Computed values

gaseous Hf(NMe2)(OMe), name: (dimethylamido)(methoxo)hafnium
functional: r²SCAN-D4//ωB97X-D3(BJ)
remark: not checked against measurements; more diffuse functions might bind the anion more
EA_adiab: 0.38 eV
anion VDE: 0.60 eV

reduced-density amorphous InGaZnO4 (ρ = 5.24 g cm⁻³), Ga atom (bonded to 4 O at 1.79 to 1.90 Å) (the higher in coupling of 2 such), pristine, quenched model 3
functional: LAK on r²SCAN geometries
remark: such values missed their lab check; a learned potential made the glass
⁷¹Ga quadrupolar coupling constant C_Q: 15.2 MHz